First-principles data

Y at the Σ13 (510)[001] symmetric tilt grain boundary in bcc Mo, one solute atom per 0.76 nm² by PBEsol (remark: the same calculation in r2SCAN missed its lab check) -> solute segregation energy to the lowest-energy site from a substitutional site in bulk Mo (negative if bound) -2.11 eV